ωB97M(2)//PBE0-D3(BJ) gives the gas-phase reaction SnBr → Sn + Br (remark: spin-orbit coupling is treated only roughly) a BDE_298 of 311.0 kJ mol⁻¹.